DFT results

Within r2SCAN ΔSCF on r2SCAN+rVV10 geometries, a Hf atom (bonded to 4 Cl, and to O of the surface) of intact adsorbed HfCl4 on bare hexagonal La2O3(0001) (coverage 0.83 per nm²) (remark: its lab check passed, but had no case like this; its calibration, in a metal, may not carry over; a little less sure, as it converged slowly; less sure for a transition metal in a compound) is found to have an E_B(Hf 4f7/2) (adsorbate-free surface E_vac = 0, calibrated to one experimental line) of 21.59 eV.

Within r2SCAN-D4/SMD//B3LYP-D4, the cleavage of the Si–N bond of the silicon nitride cluster model Si(OH)3-NHSiH3 by HF in aqueous solution (microsolvated by 4 extra waters, 1 mol/L etchant, associative route) (remark: this method missed its lab check) is found to have a Gibbs free energy of the reactant complex relative to the separated reactants at 25 °C of 11.9 kJ mol⁻¹, a Gibbs free energy of the first transition state (Si-F bond formation) relative to the separated reactants at 25 °C of 43.8 kJ mol⁻¹, a ΔG of the adduct intermediate with respect to the separate reactants at 25 °C of -11.0 kJ mol⁻¹, a Gibbs energy at 25 °C of the second transition state, where the silicon–nitrogen bond breaks, referenced to infinitely separated reactants of -1.7 kJ mol⁻¹ and a product-complex free energy at 25 °C, referenced to the free reactants of -41.1 kJ mol⁻¹.

the monocation [Pd(HSO4)(H2O)3]⁺ in water solution (square planar, singlet, ligand bound by 1 sulfuryl O, protonated at sulfuryl O; ligand, in any protonation state: sulfate) was studied in B3LYP-D4/C-PCM with no outer waters, where its Pd–sulfuryl O bond length equals 2.022 angstrom, its shortest Pd–O_w bond distance equals 2.037 angstrom and its longest Pd–water bond distance equals 2.050 angstrom.

The complex formed by substitutional zinc and substitutional indium in diamond cubic silicon (Fd-3m, cubic) (spin state with total moment 1 μB for defect charge 0 and 0 μB for defect charge -1) was studied in r²SCAN (remark: depends on the cell's size; such energies were too low in their lab check), where its E_em for electron capture at q = 0 (vertical, if radiative) equals 0.58 eV, its vertical photoionization energy for electron emission from charge state -1 equals 0.62 eV, its E_em^vert (h⁺ capture, initial q = -1) equals 0.16 eV and its vertical photoionisation energy for hole release from charge state 0 equals 0.19 eV.

Within harmonic transition-state theory on rev-vdW-DF2, cleavage of adsorbed cyclo[CH(SiCl2)CHCHCHCH] into adsorbed cyclopentadienyl and adsorbed SiCl2 on the Si-terminated Mo5Si3(110) surface (remark: this method missed its lab check on barriers) is found to have a lg(k_fwd/s⁻¹) at 200 °C of 3.8, a lg(k_fwd/s⁻¹) at 300 °C of 5.5, a lg(k_fwd/s⁻¹) at 400 °C of 6.7 and a log10(k_rev/s⁻¹) at 300 °C, per site at unit coverages of 7.3.

aluminum-doped Hf0.75Zr0.25O2 in the polar Pca2_1 phase, Al on 6.25% of cation sites with compensating V_O on 1.56% of O sites (stress-free, one Hf23Zr7Al2O63 SQS, homogeneous ferroelectric reversal, oxygen shifting across the cation planes via the Pbcm phase) was studied in PBEsol (remark: not checked against measurements), where its switching barrier E_b equals 146.7 meV per formula unit, its ΔE between final and initial polarization states, E_final − E_initial, with dopants kept on their original sites equals 9.3 meV per formula unit and its P_s along c (ΔP/2) equals 71.4 μC/cm2.

The reaction Si-O + CH3OH → Si-OCH3 + H-O of one molecule with one Si-O bond in non-crystalline SiO2 with 1 mol of OH per 6 mol of Si (simulation cell Si36O75H6) (one site chosen for a low-lying TS, d(Si–O) = 1.63 Å, ∠Si–O–Si = 138°, 4 O on the attacked Si, 2 Si on the leaving O) was studied in r2SCAN on r2SCAN+rVV10 geometries (remark: the same calculation in r2SCAN+rVV10 missed its lab check on reaction energies; the glass is a bond-switching model), where its reaction energy relative to the gas-phase molecule and the pristine glass (negative = exothermic) equals -0.08 eV.

Within ωB97M-V/SMD//B3LYP-D4, the first transition state in the aqueous cleavage of the Al-O bond of Al(OH)2(H2O)-OSi(OH)3 (a cluster model of a silicate of Al) by oxalic acid (3 further explicit waters, etchant at 1 mol/L, a path on which the metal first binds the new group; at this point: Al-O forms) is found to have a Wiberg index of the developing Al···O bond of 0.10.

The band of the rock of CH3 bonded to Si (mixed with the antisymmetric Si-C stretch of CH3 bonded to Si; motion of the slab's own bonds; the 2nd highest in wavenumber of 3 such; 5 modes per cell) at the reacting site after the step O-H* + HfCl4 → O-HfCl3* + HCl on alpha-cristobalite SiO2(101) with mixed OSiMe3/OH termination (2.4 and 2.4 groups/nm², respectively) (computational cell 1.6 nm² in area) was studied in r2SCAN+rVV10 (remark: such values missed their lab check in r2SCAN+rVV10; one of several forms of this termination; the product may have lower forms; less sure, as it couples to atoms that were held), where its intensity-weighted ⟨ν̃_harm⟩ equals 795 cm-1 and its harmonic frequency of the deuterated isotopologue (D replacing H) equals 679 cm-1.

Cadmium diffusion by exchange with a vacancy in cubic scandium trialuminide (Pm-3m, cubic) (on the Al sublattice, in a pair with one Al vacancy) was studied in optB86b-vdW on r2SCAN geometries (remark: not checked against measurements), where its vacancy–solute binding energy, positive for attraction equals 0.01 eV.

An O atom (bonded to 1 In and 3 Zn; 3.49 Å from the defect) at interstitial H (charge +1; as a hydroxyl; nearest metals Zn at 2.3 Å, Zn at 2.4 Å, Ga at 2.8 Å, Zn at 3.1 Å and Ga at 3.2 Å) in amorphous In-Ga-Zn oxide (In:Ga:Zn = 1:1:2) was studied in r²SCAN (remark: not checked against measurements; a learned potential made the glass; without the cell's charged background, about 0.2 eV higher per unit of positive charge; with the core hole its sign may differ), where its initial-state contribution to the O 1s binding energy shift from the average over O atoms in the defect-free film equals 0.13 eV and its defect-induced initial-state shift in the O 1s binding energy of the same atom equals 0.14 eV.

The reaction Si-CH3 + H2S → Si-SH + CH4 of one molecule with one Si-CH3 bond in organosilicate glass (SiCOH) with one methyl group to three Si (modelled as Si30C10O55H30) (at one 1.84 Å bond picked as typical, with the attacked Si bonded to 3 O and 1 C, and the leaving C to 3 H and 1 Si at angles of 110°, 111° and 111° to the bond) was studied in r2SCAN on r2SCAN+rVV10 geometries (remark: barely checked against measurements; the glass is a bond-switching model; probably about 0.2 eV too low, to judge by coupled cluster on molecules; the saddle has a second imaginary mode), where its E_TS (vs. free gas + empty glass) equals 2.71 eV and its ΔE‡ relative to the molecule's lowest minimum beside the bond equals 2.82 eV.